| Crystal | Space group | Case | Theory | Remark | Result | measured |
|---|---|---|---|---|---|---|
| In2O3 | Pbcn | - | r2SCAN+D3(BJ) | - | ΔE_f -1.9 eV/atom | In2O3 (Ia-3): formation enthalpy = -930.9 kJ/mol (298 K) |
| CaCo2As2 | I4/mmm | (1 0 1) surface plane, 7.4 Å thick | LDA | doubtful: it includes the strain energy of another functional's geometry | surface energy per unit area 1.3 J m-2 | - |